First-principles data

Ru(0001), with a full layer of H in fcc hollows, surface Ru atom (bonded to 2 H and 9 Ru, and to C of the adsorbate; 0.2 Å above the adsorbate-free surface's top heavy atom) beside reacted hexafluorobutadiene (turned into C4HF6 (with H from the slab, on Ru)), coverage 0.99 per nm²
functional: r2SCAN ΔSCF on r2SCAN+rVV10 geometries
remark: its lab check passed, but had no case like this; other products may be lower
Ru 3d5/2 binding energy (referenced to the Fermi level, calibrated to one measured line): 279.88 eV
XPS chemical shift of Ru 3d5/2 from the substrate component: -0.12 eV
initial-state contribution to the Ru 3d5/2 core-level shift relative to the substrate peak: -0.15 eV
final-state (screening) contribution to the Ru 3d5/2 binding energy shift from the substrate line: 0.03 eV